Computed values

Calculations on a peroxide-type STH defect (q = +2) in a-Ga2O3 (on atoms within a few Å of an O site at the top of the valence band, originally bonded to Ga at 1.84 Å, Ga at 1.90 Å) with HSE06 (remark: a learned potential made the glass; not checked against measurements, and a related check on crystals missed; a single hole may be bound too weakly; one site in one model; includes a lasting rearrangement of the glass) yield an effective electron–electron correlation energy U of -0.09 eV.